Calculated properties

According to r²SCAN+rVV10, the reaction CF3COOH → O2CCF3* + H* on clean (0001) facet of Ru (1.01 nm² cell) (remark: not checked against measurements) has a reaction energy from the separated reactants to the adsorbed products, with the surface annealed of -2.29 eV. At the r²SCAN+rVV10 level, the reaction Ru(EtCp)2 → C14H17Ru* + H* (by C-H scission; Ru(EtCp)2 = bis(ethylcyclopentadienyl)ruthenium) at a full inhibitor layer of ethanol (bound by EtOH → C2H5O* + ½ H2; 5.9 per nm²) on clean (110) facet of Mo (1.54 nm² cell) (remark: not checked against measurements) shows a reaction energy from the separated reactants to the adsorbed products of -0.31 eV.